1. K2SrMgP2 (P-4m2): PBEsol elastic constant C<sub>33</sub> 45.68 GPa, elastic constant C<sub>44</sub> 8.47 GPa, Poisson's ratio from the Hill-averaged bulk and shear moduli 0.288, longitudinal sound velocity v<sub>l</sub> (polycrystalline) 4.332 km s⁻¹, polycrystalline shear wave velocity 2.365 km s⁻¹, Debye temperature (elastic) 254.5 K
2. WTiGeSi<sub>3</sub> (P4mm, no. 99): PBEsol elastic constant C<sub>33</sub> 371.1 GPa, elastic constant C<sub>44</sub> 187.1 GPa, intraband plasma frequency ω<sub>p</sub> (isotropic average) 4.537 eV, intraband plasma frequency ω<sub>p</sub> (E ∥ ab) 4.902 eV, Drude plasma energy ħω_p along the c axis 3.701 eV, orientationally averaged ρλ figure of merit 14.31 10⁻¹⁶ Ω m²
3. SnCdSeO<sub>6</sub> (P312, no. 149): PBEsol elastic constant C<sub>33</sub> 138.4 GPa, elastic constant C<sub>44</sub> 32.09 GPa, Poisson's ratio from the Hill-averaged bulk and shear moduli 0.327, longitudinal sound velocity v<sub>l</sub> (polycrystalline) 5.559 km s⁻¹, polycrystalline shear wave velocity 2.817 km s⁻¹, Debye temperature (elastic) 408.4 K
4. TaTi2SiC4 (P3m1): HSE06 elastic constant C<sub>33</sub> 314.6 GPa, elastic constant C<sub>44</sub> 47.88 GPa, Poisson's ratio from the Hill-averaged bulk and shear moduli 0.339, longitudinal sound velocity v<sub>l</sub> (polycrystalline) 7.091 km s⁻¹, polycrystalline shear wave velocity 3.498 km s⁻¹, Debye temperature (elastic) 502.6 K
5. LiKGeF<sub>6</sub> (P312, no. 149): PBEsol elastic constant C<sub>33</sub> 42.04 GPa, elastic constant C<sub>44</sub> 15.17 GPa, Poisson's ratio from the Hill-averaged bulk and shear moduli 0.285, longitudinal sound velocity v<sub>l</sub> (polycrystalline) 4.066 km s⁻¹, polycrystalline shear wave velocity 2.228 km s⁻¹, Debye temperature (elastic) 303.2 K
6. ZnTi<sub>6</sub>Sb<sub>2</sub> (P-62m, no. 189): PBEsol elastic constant C<sub>33</sub> 164.3 GPa, elastic constant C<sub>44</sub> 75.53 GPa, Poisson's ratio from the Hill-averaged bulk and shear moduli 0.282, longitudinal sound velocity v<sub>l</sub> (polycrystalline) 5.788 km s⁻¹, polycrystalline shear wave velocity 3.189 km s⁻¹, Debye temperature (elastic) 407.8 K
7. RuTi<sub>2</sub>Mg<sub>3</sub> (P4/mmm, no. 123): PBEsol elastic constant C<sub>33</sub> 73.13 GPa, elastic constant C<sub>44</sub> 44.64 GPa, intraband plasma frequency ω<sub>p</sub> (isotropic average) 3.245 eV, intraband plasma frequency ω<sub>p</sub> (E ∥ ab) 3.652 eV, Drude plasma energy ħω_p along the c axis 2.219 eV, orientationally averaged ρλ figure of merit 13.53 10⁻¹⁶ Ω m²
8. KCsS (R-3m, no. 166): PBEsol elastic constant C<sub>33</sub> 24.68 GPa, elastic constant C<sub>44</sub> 9.96 GPa, Poisson's ratio from the Hill-averaged bulk and shear moduli 0.302, longitudinal sound velocity v<sub>l</sub> (polycrystalline) 3.021 km s⁻¹, polycrystalline shear wave velocity 1.610 km s⁻¹, Debye temperature (elastic) 159.4 K
9. La<sub>2</sub>CN<sub>2</sub>O<sub>2</sub> (P-3m1, no. 164): PBEsol elastic constant C<sub>33</sub> 174.5 GPa, elastic constant C<sub>44</sub> 8.86 GPa, Poisson's ratio from the Hill-averaged bulk and shear moduli 0.398
10. Ga<sub>3</sub>PdIr<sub>2</sub> (P4/mmm, no. 123): PBEsol elastic constant C<sub>33</sub> 246.6 GPa, elastic constant C<sub>44</sub> 52.93 GPa, Poisson's ratio from the Hill-averaged bulk and shear moduli 0.367, longitudinal sound velocity v<sub>l</sub> (polycrystalline) 4.575 km s⁻¹, polycrystalline shear wave velocity 2.099 km s⁻¹, Debye temperature (elastic) 292.2 K
11. ZrAuZn4 (P6/mmm): PBEsol elastic constant C<sub>33</sub> 199.2 GPa, elastic constant C<sub>44</sub> 35.50 GPa, Poisson's ratio from the Hill-averaged bulk and shear moduli 0.316, longitudinal sound velocity v<sub>l</sub> (polycrystalline) 4.437 km s⁻¹, polycrystalline shear wave velocity 2.303 km s⁻¹, Debye temperature (elastic) 306.9 K
12. YNiGe (P63/mmc): r2SCAN (remark: doubtful: it relaxed to a cell whose proportions differ from the given one's by over 8%) elastic constant C<sub>33</sub> 90.35 GPa, elastic constant C<sub>44</sub> 50.64 GPa, Poisson's ratio from the Hill-averaged bulk and shear moduli 0.333, longitudinal sound velocity v<sub>l</sub> (polycrystalline) 4.816 km s⁻¹, polycrystalline shear wave velocity 2.411 km s⁻¹, Debye temperature (elastic) 303.5 K
13. GaCoLa<sub>2</sub> (R3m, no. 160): PBEsol elastic constant C<sub>33</sub> 25.79 GPa, elastic constant C<sub>44</sub> 30.13 GPa, Poisson's ratio from the Hill-averaged bulk and shear moduli 0.311, longitudinal sound velocity v<sub>l</sub> (polycrystalline) 2.804 km s⁻¹, polycrystalline shear wave velocity 1.468 km s⁻¹, Debye temperature (elastic) 172.2 K
14. Sn<sub>3</sub>Ge<sub>2</sub>Pb (I-4m2, no. 119): PBEsol elastic constant C<sub>33</sub> 64.58 GPa, elastic constant C<sub>44</sub> 27.11 GPa, Poisson's ratio from the Hill-averaged bulk and shear moduli 0.293, longitudinal sound velocity v<sub>l</sub> (polycrystalline) 3.434 km s⁻¹, polycrystalline shear wave velocity 1.858 km s⁻¹, Debye temperature (elastic) 195.3 K
15. Ca<sub>3</sub>As<sub>2</sub>P (P-62m, no. 189): PBEsol elastic constant C<sub>33</sub> 102.3 GPa, elastic constant C<sub>44</sub> 34.72 GPa, Poisson's ratio from the Hill-averaged bulk and shear moduli 0.242, longitudinal sound velocity v<sub>l</sub> (polycrystalline) 5.369 km s⁻¹, polycrystalline shear wave velocity 3.133 km s⁻¹, Debye temperature (elastic) 355.2 K
16. Mo<sub>2</sub>WTa<sub>3</sub> (P4/mmm, no. 123): PBEsol elastic constant C<sub>33</sub> 397.7 GPa, elastic constant C<sub>44</sub> 67.53 GPa, intraband plasma frequency ω<sub>p</sub> (isotropic average) 7.850 eV, intraband plasma frequency ω<sub>p</sub> (E ∥ ab) 8.083 eV, Drude plasma energy ħω_p along the c axis 7.362 eV, orientationally averaged ρλ figure of merit 6.992 10⁻¹⁶ Ω m²